Calculated properties

Ta [P42/mnm], B trapped at a vacancy, the lowest of the inequivalent Ta sites, B next to 10 Ta | r2SCAN (remark: not checked against measurements) | vacancy trapping energy of interstitial boron neglecting zero-point energy (positive when trapping is favorable) 1.79 eV | ZPE-corrected binding energy of interstitial boron to the vacancy (positive for attraction) 1.85 eV
TaN (tantalum(III) nitride) [P6̄2m], B bound to the Ta vacancy, the lowest of the inequivalent Ta sites, B next to 2 N | r2SCAN (remark: not checked against measurements; includes the vacancy's move to another kind of site) | vacancy trapping energy of interstitial boron neglecting zero-point energy (positive when trapping is favorable) 2.31 eV | ZPE-corrected binding energy of interstitial boron to the vacancy (positive for attraction) 2.33 eV